Calculated properties

[HSE06] GaAl2Sb3 [Cc], (010) surface, 13.0 Å film: calculated band gap = 1.2 eV
[HSE06] ZnCaGe [P63/mmc, #194], Cu-on-Zn substitution (Cu_Zn), on 1 of 8 sublattice sites: substitution energy = 0.2 eV
[HSE06] Al2Ga2Mg [I4/mmm, #139] (remark: doubtful: it includes the strain energy of another functional's geometry): formation energy = 0.0 eV per atom
[LDA] Hg4CdSe2Te3(11-20) slab [R3m, #160], 4.5 Å thick film: surface energy = 0.3 J/m²
[HSE06] Ga2TeSe4 [I4/m, #87]: elastic constant C44 = 14.58 GPa, Poisson's ratio (Hill average) = 0.060, longitudinal speed of sound in a polycrystal = 2.772 km/s, transverse speed of sound in a polycrystal = 1.897 km/s, elastic Debye temperature = 204.8 K
[HSE06] Cu3SbSe4 [I-42m, #121], Ca-on-Sb substitution (Ca_Sb), on 1 of 4 sublattice sites: substitution energy = -1.0 eV
[HSE06] MgZn2Te3 [I-4m2], neutral Mg-on-Zn antisite, 30-atom cell, from the pure elements (remark: doubtful: it includes the strain energy of another functional's geometry): formation energy = -0.8 eV
[r2SCAN] GaPt2La(10-10) slab [P63/mmc, #194], 15.2 Å thick film: surface energy = 1.6 J/m²